{"formula": "bare Rh(111) slab", "case": "Si atom (in SiH; bonded to H, and to 3 Rh of the surface) of reacted SiH4 (split into SiH (on Rh) and 3 × H (on Rh)), adsorbate coverage of 1.01 per nm²", "xc": "r2SCAN on r2SCAN+rVV10 geometries", "remark": "other products may be lower", "ground-state partial charge on Si from Bader analysis [e]": 1.67, "final-state Bader charge of Si, including the core-hole charge [e]": 0.46, "Bader electrons gained by the adsorbate upon core-hole creation (overestimates the charge transfer)": 1.87}
{"formula": "amorphous 5:1:3 indium-gallium-zinc oxide", "case": "H atom (of a hydroxyl; nearest O at 0.988 and 1.76 Å; its O has In at 2.25 Å (which has 6 O), In at 2.33 Å (5 O), In at 2.42 Å (6 O)) at interstitial H (charge -1; as a hydroxyl; nearest metals Zn at 2.6 Å, In at 2.8 Å, In at 2.9 Å, In at 3.1 Å and In at 3.1 Å)", "xc": "LAK on r2SCAN geometries", "remark": "such values missed their lab check, which had only other elements; a learned potential made the glass; metals trap two of the electrons, and in HSE06 such forms are almost never as stable as charge +1; includes a lasting rearrangement of the glass", "²H QCC (C_Q) [MHz]": 0.222, "EFG asymmetry parameter η": 0.05}
{"formula": "gas-phase dissociation AlMe2(NiPr2)⁻ → AlMe(NiPr2) + CH3⁻", "xc": "ωB97M-V//ωB97X-D3(BJ)", "remark": "not checked against measurements; the ion is at best metastable", "energy of dissociation at 0 K [eV]": 3.31}
{"formula": "bare Al(100)", "case": "recoil ejection of Al from the surface, kick 25° from the outward normal at a random open azimuth to the Al atom, which has 8 Al-Al bonds to the surface and is outermost, 1.27 nm² cell at 0 K, one trajectory after a recoil of 5.666 eV", "xc": "r2SCAN molecular dynamics", "local magnetic moment in the atomic spheres of the Al at 9.88 fs [μB]": 0.00, "local magnetic moment in the atomic spheres of the Al at 18.82 fs [μB]": 0.00, "local magnetic moment in the atomic spheres of the Al at 28.19 fs [μB]": 0.00, "local magnetic moment in the atomic spheres of the Al at 38.02 fs [μB]": 0.00, "local magnetic moment in the atomic spheres of the Al at 50.18 fs [μB]": 0.00, "local magnetic moment in the atomic spheres of the Al at 61.33 fs [μB]": 0.00}
{"formula": "amorphous InZnO_x (In/Zn = 1/1)", "case": "O atom (bonded to 3 In and 1 Zn; 2.59 Å from the defect) at interstitial H (charge -1; as H on metal; nearest metals Zn at 1.6 Å, In at 1.9 Å, Zn at 2.4 Å, Zn at 2.7 Å and In at 2.8 Å)", "xc": "DFT (r2SCAN)", "remark": "such values missed their lab check; a learned potential made the glass; usually not the lowest form at this charge", "¹⁷O quadrupole coupling constant (C_Q) [MHz]": 2.27, "EFG asymmetry parameter η": 0.49}
{"formula": "solid Pt(C10H5F7NO)2 (C10H5F7NO has SMILES [O-]C(=Cc1ccccn1)C(F)(F)C(F)(F)C(F)(F)F)", "case": "molecular solid in P21/c, primitive cell of 2 formula units, assumed to pack like the corresponding palladium compound", "xc": "r2SCAN-D4//rev-vdW-DF2", "remark": "the same calculation in rev-vdW-DF2 missed its lab check on differences between like compounds", "energy of sublimation in the static-lattice approximation [kJ/mol]": 157.3, "estimated sublimation enthalpy ΔH_sub at 298 K (static ΔE_sub − 2RT) [kJ/mol]": 152.4, "D4 dispersion contribution to the static sublimation energy [kJ/mol]": 101.4}
{"formula": "amorphous Ga-Zn oxide (Ga:Zn = 2:1)", "case": "O vacancy (charge +1; the missing O was bonded to 2 Ga and 1 Zn; nearest metals Zn at 1.6 Å, Ga at 1.7 Å, Ga at 2.7 Å, Ga at 3.2 Å and Ga at 3.5 Å)", "xc": "DFT (r2SCAN)", "remark": "not checked against measurements; a learned potential made the glass; this form is never the stable one in HSE06", "RMS field spread σB of the whole In, Ga and H EPR hyperfine pattern about its center of gravity [mT]": 92.8, "standard deviation σ of the entire In, Ga and H hyperfine pattern in ESR after removing the nucleus with the largest contribution [mT]": 1.4, "fractional spin participation ratio in a supercell of approximately 170 atoms": 0.033}
{"formula": "amorphous InGaZnO4 (a-InGaZnO4)", "case": "H atom (of a hydroxyl; nearest O at 0.985 and 1.74 Å; its O has Ga at 1.90 Å (which has 4 O), In at 2.29 Å (5 O)) at interstitial H (charge +1; as a hydroxyl; nearest metals Ga at 2.4 Å, Zn at 2.5 Å, In at 2.7 Å, Ga at 2.8 Å and In at 3.1 Å)", "xc": "DFT (r2SCAN)", "remark": "such values missed their lab check, which had only other elements; a learned potential made the glass", "²H QCC (C_Q) [MHz]": 0.231, "EFG asymmetry parameter η": 0.10}
{"formula": "α-AlF3", "sg": "R-3c", "case": "interstitial Zn", "xc": "r2SCAN with HSE06 band edges", "remark": "a further charge may be stable; a lower state may be missing", "most positive stable charge [e]": 2, "q_min (lowest stable charge state) [e]": 0.00}
{"formula": "4H-carborundum", "sg": "P63mc", "case": "interstitial tungsten atom (W_{i}), 4H polytype, charge +1, spin 1/2, about C3v symmetry, nucleus: C with 4 Si at 1.88 to 2.00 Å and 1 W at 2.31 Å, 2.31 Å from the atom with the most spin, mean of 3 alike", "xc": "hybrid DFT (HSE06)", "A_iso(¹³C) [MHz]": -5.46, "¹³C anisotropic hyperfine parameter b (A∥ = a + 2b) [MHz]": 0.31, "net spin within the atom's Voronoi cell [electrons]": 0.008, "PAW-sphere s spin population of the atom [electrons]": -0.001, "l = 1 component of the spin population in the atom's PAW sphere [electrons]": -0.004}
{"formula": "gaseous Si(NMe2)3(OEt)⁺", "case": "doublet, cation of: tris(dimethylamino)(ethoxy)silane", "xc": "ωB97X-D3(BJ)", "length of the shortest bond between central Si and ligand N [Å]": 1.675, "largest Si–N separation between centre and ligand [Å]": 1.769, "d(Si–O) [Å]": 1.612, "narrowest N–Si–N angle [°]": 96, "max. bond angle N-Si-N [°]": 112, "smallest nitrogen–silicon–oxygen angle [°]": 104}
{"formula": "bare CoSi2(111), ending in a Si-Co-Si trilayer", "case": "O atom (bonded to C and Si, and to Si of the surface; one of 3 alike) of intact adsorbed Si(OEt)4, coverage 0.91 per nm²", "xc": "r2SCAN ΔSCF on r2SCAN+rVV10 geometries", "remark": "not checked against measurements", "core-level O 1s binding-energy shift (relative to O bonded to C and Si in gaseous Si(OEt)4, after adding the adsorbate-free surface's work function) [eV]": 0.40, "initial-state part of the O 1s shift (relative to O bonded to C and Si in gaseous Si(OEt)4, after adding the adsorbate-free surface's work function) [eV]": 3.19, "final-state (screening) part of the O 1s shift (relative to O bonded to C and Si in gaseous Si(OEt)4, after adding the adsorbate-free surface's work function) [eV]": -2.79}
{"formula": "clean Si(001)-2×1", "case": "band of the scissor of SiH2 bonded to Si (mixed with the scissor of SiH2 bonded to Ge and Si; one mode per cell) at the reacting site after the step Si2H6(g) → Si2H5* + H* (at the two atoms of one dimer (bare Si and bare Ge)), 2.4 nm² cell", "xc": "rev-vdW-DF2", "remark": "not checked against measurements; the product may have lower forms", "out-of-plane IR intensity per cell [km/mol]": 0.9}
{"formula": "isolated neutral Na–Cd atom pair", "case": "lowest state found, referenced to the free atoms", "xc": "scalar-relativistic MP2", "remark": "not checked against measurements", "interaction energy at a separation of 1.1 Å [eV]": 62.31, "interaction energy at a separation of 1.2 Å [eV]": 40.40, "interaction energy at a separation of 1.3 Å [eV]": 26.71, "interaction energy at a separation of 1.4 Å [eV]": 18.05, "interaction energy at a separation of 1.5 Å [eV]": 12.48, "interaction energy at a separation of 1.6 Å [eV]": 8.818}
{"formula": "CH2C(O)CHC(C)O* fragmentation step giving CC(O)CHCO* + CH2* on an Co(0001) slab", "xc": "rev-vdW-DF2", "d(C–C) at the saddle point for the bond being cleaved [Å]": 2.04, "magnitude of the TS imaginary frequency with the slab atoms held fixed [cm^-1]": 347, "net charge on the adsorbate at the saddle point (Bader partitioning) [e]": -1.87, "zero-point energy contribution to the forward activation barrier [eV]": -0.12}
{"formula": "amorphous 3:1:2 indium-gallium-zinc oxide", "case": "Zn atom (bonded to 5 O; 3.50 Å from the defect) at an O vacancy holding one H (charge -1; as H on metal; the missing O was bonded to 2 In and 1 Ga; nearest metals In at 2.0 Å, In at 2.3 Å, Ga at 2.4 Å, Ga at 3.0 Å and Zn at 3.5 Å)", "xc": "LAK on r2SCAN geometries", "remark": "such values missed their lab check; a learned potential made the glass; metals trap two of the electrons, and in HSE06 such forms are almost never as stable as charge +1", "C_Q(⁶⁷Zn) [MHz]": 18.5}
{"formula": "dried amorphous SiO2, with strained, exposed Si and 1.4 free OH per nm²", "case": "C atom (in C4H10O3P; bonded to 2 H and 2 C; C-C 1.52 to 1.53 Å) of reacted BuPO3H2 (split into C4H10O3P (on Si) and H (on O)), coverage 0.69 per nm²", "xc": "r2SCAN ΔSCF on r2SCAN+rVV10 geometries", "remark": "its lab check passed, but had no case like this; one small patch, and a learned potential made the glass; the surface is metastable, as it has a lower form; other products may be lower", "BE(C 1s) relative to E_vac of the surface prior to adsorption (single-line experimental calibration) [eV]": 290.88}
{"formula": "PtAl", "sg": "P213", "case": "free-standing 1.2 nm diameter [110] nanowire, 54 atoms per repeat, as Al27Pt27, 300 K, current along the wire", "xc": "PBEsol + non-self-consistent spin-orbit coupling on rescaled r2SCAN geometries", "remark": "not checked against measurements", "ballistic conductance at -0.2 eV relative to the Fermi level [G₀]": 2.56, "ballistic conductance at -0.1 eV relative to the Fermi level [G₀]": 2.83, "ballistic conductance at +0.1 eV relative to the Fermi level [G₀]": 3.12, "ballistic conductance at +0.2 eV relative to the Fermi level [G₀]": 2.83}
{"formula": "bare α-Al2O3(0001)", "case": "I atom (in I3Si; bonded to Si, and to Al of the surface; one of 2 alike) of reacted SiI4 (split into I3Si (on Al and O) and I (on Al)), coverage 0.73 per nm²", "xc": "HSE06 ΔSCF on r2SCAN+rVV10 geometries", "remark": "its lab check passed, but had no case like this; other products may be lower", "BE(I 3d5/2) relative to E_vac of the surface prior to adsorption (single-line experimental calibration) [eV]": 626.01}
{"formula": "SiF2N(CH3)2* -> SiFN(CH3)2* + F* on RhSi(011) with the MnP structure, Si-terminated, in the b < a < c setting", "xc": "r2SCAN+rVV10//rev-vdW-DF2", "remark": "not checked against measurements", "energy of reaction with all species adsorbed separately [eV]": 0.00}
{"formula": "reaction IrCp(CO)* → Ir(Cp)* + CO* on Ir(211)", "xc": "rev-vdW-DF2", "remark": "this method puts whole depositions too far uphill", "energy of reaction with all species adsorbed separately [eV]": -0.41}
{"formula": "Cl substituting for Al at the Σ3 (111)[1-10] symmetric tilt grain boundary in IrAl with the CsCl structure", "case": "one segregated atom for every 0.62 nm² of boundary", "xc": "DFT (PBEsol)", "remark": "not checked against measurements; the fracture surfaces are metastable", "solute-induced change in the work of separation per solute atom in the Rice-Wang model, solute staying where cleavage leaves it (negative = embrittling) [eV]": -2.79}
{"formula": "tetragonal zirconium(IV) oxide", "case": "interstitial ruthenium atom (Ru_{i})", "xc": "DD-RSH-CAM", "remark": "a lower state may be missing; less sure for a partly filled d or f shell; this method missed its lab check", "transition level ε(+2/+3) measured from the VBM [eV]": 2.77, "transition level ε(+2/+3) measured down from the CBM [eV]": 3.90}
{"formula": "hydroxylated wurtzite ZnO(0001) (5.6 bridging OH/nm²)", "case": "surface O atom (bonded to H and 2 Zn; accepting an H bond from O; 0.2 Å above the adsorbate-free surface's top heavy atom) beside the adsorbed product of the step O-H* + GaMe3 → O-GaMe2* + CH4, adsorbate coverage of 0.92 per nm²", "xc": "HSE06 ΔSCF on r2SCAN+rVV10 geometries", "remark": "its lab check passed, but had no case like this; the slab has an unscreened polarization field; the slab's own field lowers the top's lines by roughly 0.2 eV against the substrate's; the product may have lower forms", "BE(O 1s) relative to E_vac of the surface prior to adsorption (single-line experimental calibration) [eV]": 534.40, "XPS chemical shift of O 1s from the substrate component [eV]": 1.29}